DFT results

At the r2SCAN + Boltzmann transport with a constant mean free path level, ScPt2Sn (space group Fm-3m) (r2SCAN structure) (remark: this method missed its lab check; the lattice has imaginary phonons at 295 K in one or more functionals; the bands' parts of the mean Hall coefficient nearly cancel, so unequal scattering could change even its sign) shows an apparent charge-carrier density from the modulus of the mean Hall constant at 295 K of 48.2 ×10²² cm⁻³ and a Hall mobility per nanometre of carrier mean free path (T = 295 K) of 0.127 cm2/V·s.
According to HSE06 + Boltzmann transport with a constant mean free path, B2 HfOs (structure optimized with r2SCAN) (remark: the same calculation in r2SCAN missed its lab check) has an apparent charge-carrier density from the modulus of the mean Hall constant at 295 K of 0.779 ×10²² cm⁻³ and a Hall mobility per nanometre of carrier mean free path (T = 295 K) of 2.21 cm2/V·s.
At the PBEsol + Boltzmann transport with a constant mean free path level, Rh8Zn5B4 (space group Cmmm) (r2SCAN structure, axes c < a < b) (remark: the same calculation in r2SCAN missed its lab check; so anisotropic that a polycrystal's value can lie far from the mean) shows an apparent charge-carrier density from the modulus of the mean Hall constant at 295 K of 3.59 ×10²² cm⁻³ and a Hall mobility per nanometre of carrier mean free path (T = 295 K) of 0.922 cm2/V·s.
According to PBEsol + Boltzmann transport with a constant mean free path, O6 Re2 Sb1 (space group No. 15) (crystal structure from r²SCAN, cell edges b, c, a in order of increasing length) (remark: the same calculation in r2SCAN missed its lab check; so anisotropic that a polycrystal's value can lie far from the mean) has an apparent charge-carrier density from the modulus of the mean Hall constant at 295 K of 0.916 ×10²² cm⁻³ and a Hall mobility per nanometre of carrier mean free path (T = 295 K) of 2.34 cm2/V·s.
According to LAK + Boltzmann transport with a constant mean free path, Ca1 Ge1 H1 Ni1 (space group No. 129) (structure optimized with r2SCAN) (remark: the same calculation in r2SCAN missed its lab check; so anisotropic that a polycrystal's value can lie far from the mean) has an apparent charge-carrier density from the modulus of the mean Hall constant at 295 K of 1.91 ×10²² cm⁻³ and a Hall mobility per nanometre of carrier mean free path (T = 295 K) of 2.11 cm2/V·s.
At the r2SCAN+SOC + Boltzmann transport with a constant mean free path level, La1 Os1 Si3 (space group No. 107) (structure optimized with r2SCAN) (remark: the same calculation in r2SCAN missed its lab check) shows an apparent charge-carrier density from the modulus of the mean Hall constant at 295 K of 4.19 ×10²² cm⁻³ and a Hall mobility per nanometre of carrier mean free path (T = 295 K) of 0.829 cm2/V·s.
At the LAK + Boltzmann transport with a constant mean free path level, Ba1 Ge3 (space group No. 194) (structure optimized with r2SCAN) (remark: the same calculation in r2SCAN missed its lab check; so anisotropic that a polycrystal's value can lie far from the mean) shows an apparent charge-carrier density from the modulus of the mean Hall constant at 295 K of 0.599 ×10²² cm⁻³ and a Hall mobility per nanometre of carrier mean free path (T = 295 K) of 5.84 cm2/V·s.
At the r2SCAN+SOC + Boltzmann transport with a constant mean free path level, Cu1 Si1 Zr1 (space group No. 62) (r²SCAN geometry, b < a < c setting) (remark: the same calculation in r2SCAN missed its lab check) shows an apparent charge-carrier density from the modulus of the mean Hall constant at 295 K of 2.13 ×10²² cm⁻³ and a Hall mobility per nanometre of carrier mean free path (T = 295 K) of 1.50 cm2/V·s.
According to HSE06 + Boltzmann transport with a constant mean free path, Heusler LiRhGa₂ (structure optimized with r2SCAN) (remark: the same calculation in r2SCAN missed its lab check) has an apparent charge-carrier density from the modulus of the mean Hall constant at 295 K of 9.83 ×10²² cm⁻³ and a Hall mobility per nanometre of carrier mean free path (T = 295 K) of 0.773 cm2/V·s.
According to r2SCAN + Boltzmann transport with a constant mean free path, Ir1 Mg3 (space group No. 194) (structure optimized with r2SCAN) (remark: this method missed its lab check) has an apparent charge-carrier density from the modulus of the mean Hall constant at 295 K of 5.61 ×10²² cm⁻³ and a Hall mobility per nanometre of carrier mean free path (T = 295 K) of 0.726 cm2/V·s.
At the r2SCAN + Boltzmann transport with a constant mean free path level, Y4Co3Ga16 (space group P4/mmm) (r2SCAN structure) (remark: this method missed its lab check; so anisotropic that a polycrystal's value can lie far from the mean) shows an apparent charge-carrier density from the modulus of the mean Hall constant at 295 K of 0.559 ×10²² cm⁻³ and a Hall mobility per nanometre of carrier mean free path (T = 295 K) of 2.81 cm2/V·s.
At the r2SCAN + Boltzmann transport with a constant mean free path level, S2 Ta3 (space group No. 39) (structure optimized with r2SCAN, axes chosen so that b > a > c) (remark: this method missed its lab check; its Fermi surface is small, so slight doping could change this greatly; the bands' parts of the mean Hall coefficient nearly cancel, so unequal scattering could change even its sign; so anisotropic that a polycrystal's value can lie far from the mean) shows an apparent charge-carrier density from the modulus of the mean Hall constant at 295 K of 0.112 ×10²² cm⁻³ and a Hall mobility per nanometre of carrier mean free path (T = 295 K) of 1.97 cm2/V·s.
According to r2SCAN+SOC + Boltzmann transport with a constant mean free path, Cs1 Cu4 S3 (space group No. 123) (structure optimized with r2SCAN) (remark: the same calculation in r2SCAN missed its lab check; so anisotropic that a polycrystal's value can lie far from the mean) has an apparent charge-carrier density from the modulus of the mean Hall constant at 295 K of 1.12 ×10²² cm⁻³ and a Hall mobility per nanometre of carrier mean free path (T = 295 K) of 1.79 cm2/V·s.
At the LAK + Boltzmann transport with a constant mean free path level, Ag2 Ca1 (space group No. 74) (r²SCAN geometry, a < b < c setting) (remark: the same calculation in r2SCAN missed its lab check) shows an apparent charge-carrier density from the modulus of the mean Hall constant at 295 K of 1.50 ×10²² cm⁻³ and a Hall mobility per nanometre of carrier mean free path (T = 295 K) of 2.75 cm2/V·s.
At the PBEsol + Boltzmann transport with a constant mean free path level, Pt1 Te1 (space group No. 166) (structure optimized with r2SCAN) (remark: the same calculation in r2SCAN missed its lab check; without dispersion, so weakly bound layers or chains may lie too far apart) shows an apparent charge-carrier density from the modulus of the mean Hall constant at 295 K of 3.61 ×10²² cm⁻³ and a Hall mobility per nanometre of carrier mean free path (T = 295 K) of 1.43 cm2/V·s.
At the PBEsol + Boltzmann transport with a constant mean free path level, Au2 Ba1 (space group No. 191) (structure optimized with r2SCAN) (remark: the same calculation in r2SCAN missed its lab check) shows an apparent charge-carrier density from the modulus of the mean Hall constant at 295 K of 0.856 ×10²² cm⁻³ and a Hall mobility per nanometre of carrier mean free path (T = 295 K) of 3.10 cm2/V·s.
At the LAK + Boltzmann transport with a constant mean free path level, TiAl2 (space group I41/amd) (r2SCAN structure) (remark: the same calculation in r2SCAN missed its lab check; so anisotropic that a polycrystal's value can lie far from the mean) shows an apparent charge-carrier density from the modulus of the mean Hall constant at 295 K of 4.12 ×10²² cm⁻³ and a Hall mobility per nanometre of carrier mean free path (T = 295 K) of 0.729 cm2/V·s.
At the PBEsol + Boltzmann transport with a constant mean free path level, Au2 Ca1 (space group No. 74) (r²SCAN geometry, a < b < c setting) (remark: the same calculation in r2SCAN missed its lab check) shows an apparent charge-carrier density from the modulus of the mean Hall constant at 295 K of 1.59 ×10²² cm⁻³ and a Hall mobility per nanometre of carrier mean free path (T = 295 K) of 2.52 cm2/V·s.
At the HSE06 + Boltzmann transport with a constant mean free path level, rutile NbO2 (space group P42/mnm) (r2SCAN structure) (remark: the same calculation in r2SCAN missed its lab check; the lattice has imaginary phonons at 295 K in one or more functionals; so anisotropic that a polycrystal's value can lie far from the mean) shows an apparent charge-carrier density from the modulus of the mean Hall constant at 295 K of 0.848 ×10²² cm⁻³ and a Hall mobility per nanometre of carrier mean free path (T = 295 K) of 5.11 cm2/V·s.
According to r2SCAN+SOC + Boltzmann transport with a constant mean free path, Heusler ScNi₂In (structure optimized with r2SCAN) (remark: the same calculation in r2SCAN missed its lab check) has an apparent charge-carrier density from the modulus of the mean Hall constant at 295 K of 6.14 ×10²² cm⁻³ and a Hall mobility per nanometre of carrier mean free path (T = 295 K) of 1.10 cm2/V·s.
At the r2SCAN+SOC + Boltzmann transport with a constant mean free path level, Ca4 Pd4 Si3 (space group No. 15) (crystal structure from r²SCAN, cell edges b, c, a in order of increasing length) (remark: the same calculation in r2SCAN missed its lab check) shows an apparent charge-carrier density from the modulus of the mean Hall constant at 295 K of 2.29 ×10²² cm⁻³ and a Hall mobility per nanometre of carrier mean free path (T = 295 K) of 0.911 cm2/V·s.
At the r2SCAN+SOC + Boltzmann transport with a constant mean free path level, La1 Pd5 (space group No. 191) (structure optimized with r2SCAN) (remark: the same calculation in r2SCAN missed its lab check) shows an apparent charge-carrier density from the modulus of the mean Hall constant at 295 K of 2.39 ×10²² cm⁻³ and a Hall mobility per nanometre of carrier mean free path (T = 295 K) of 2.15 cm2/V·s.
According to HSE06 + Boltzmann transport with a constant mean free path, Ag1 Ca2 Pd2 (space group No. 71) (r²SCAN geometry, a < b < c setting) (remark: the same calculation in r2SCAN missed its lab check) has an apparent charge-carrier density from the modulus of the mean Hall constant at 295 K of 2.05 ×10²² cm⁻³ and a Hall mobility per nanometre of carrier mean free path (T = 295 K) of 1.82 cm2/V·s.
According to LAK + Boltzmann transport with a constant mean free path, P3 Pd3 Sr2 (space group No. 71) (r²SCAN geometry, a < b < c setting) (remark: the same calculation in r2SCAN missed its lab check; so anisotropic that a polycrystal's value can lie far from the mean) has an apparent charge-carrier density from the modulus of the mean Hall constant at 295 K of 1.07 ×10²² cm⁻³ and a Hall mobility per nanometre of carrier mean free path (T = 295 K) of 2.12 cm2/V·s.
According to PBEsol + Boltzmann transport with a constant mean free path, As1 Pt1 Y1 (space group No. 194) (structure optimized with r2SCAN) (remark: the same calculation in r2SCAN missed its lab check; so anisotropic that a polycrystal's value can lie far from the mean) has an apparent charge-carrier density from the modulus of the mean Hall constant at 295 K of 1.95 ×10²² cm⁻³ and a Hall mobility per nanometre of carrier mean free path (T = 295 K) of 1.09 cm2/V·s.
According to r2SCAN + Boltzmann transport with a constant mean free path, Mo1 Sn2 (space group No. 180) (structure optimized with r2SCAN) (remark: this method missed its lab check; so anisotropic that a polycrystal's value can lie far from the mean) has an apparent charge-carrier density from the modulus of the mean Hall constant at 295 K of 1.22 ×10²² cm⁻³ and a Hall mobility per nanometre of carrier mean free path (T = 295 K) of 1.71 cm2/V·s.
At the HSE06 + Boltzmann transport with a constant mean free path level, Pd5CdSe (space group P4/mmm) (r2SCAN structure) (remark: the same calculation in r2SCAN missed its lab check) shows an apparent charge-carrier density from the modulus of the mean Hall constant at 295 K of 2.38 ×10²² cm⁻³ and a Hall mobility per nanometre of carrier mean free path (T = 295 K) of 0.990 cm2/V·s.
At the r2SCAN + Boltzmann transport with a constant mean free path level, Bi3 In4 Pb1 (space group No. 140) (structure optimized with r2SCAN) (remark: this method missed its lab check; without dispersion, so weakly bound layers or chains may lie too far apart; so anisotropic that a polycrystal's value can lie far from the mean) shows an apparent charge-carrier density from the modulus of the mean Hall constant at 295 K of 0.693 ×10²² cm⁻³ and a Hall mobility per nanometre of carrier mean free path (T = 295 K) of 3.90 cm2/V·s.
According to r2SCAN + Boltzmann transport with a constant mean free path, NiSi2P3 (space group Imm2) (r2SCAN structure, axes a < c < b) (remark: this method missed its lab check; so anisotropic that a polycrystal's value can lie far from the mean) has an apparent charge-carrier density from the modulus of the mean Hall constant at 295 K of 0.320 ×10²² cm⁻³ and a Hall mobility per nanometre of carrier mean free path (T = 295 K) of 5.57 cm2/V·s.
At the r2SCAN + Boltzmann transport with a constant mean free path level, Ca1 Cu2 Ge2 (space group No. 139) (structure optimized with r2SCAN) (remark: this method missed its lab check) shows an apparent charge-carrier density from the modulus of the mean Hall constant at 295 K of 6.25 ×10²² cm⁻³ and a Hall mobility per nanometre of carrier mean free path (T = 295 K) of 0.799 cm2/V·s.
At the PBEsol + Boltzmann transport with a constant mean free path level, Mg (space group Im-3m) (r2SCAN structure) (remark: the same calculation in r2SCAN missed its lab check; the lattice has imaginary phonons at 295 K in one or more functionals) shows an apparent charge-carrier density from the modulus of the mean Hall constant at 295 K of 9.92 ×10²² cm⁻³ and a Hall mobility per nanometre of carrier mean free path (T = 295 K) of 0.750 cm2/V·s.
At the r2SCAN+SOC + Boltzmann transport with a constant mean free path level, Li2PdH2 (space group I4/mmm) (r2SCAN structure) (remark: the same calculation in r2SCAN missed its lab check; so anisotropic that a polycrystal's value can lie far from the mean) shows an apparent charge-carrier density from the modulus of the mean Hall constant at 295 K of 1.04 ×10²² cm⁻³ and a Hall mobility per nanometre of carrier mean free path (T = 295 K) of 1.63 cm2/V·s.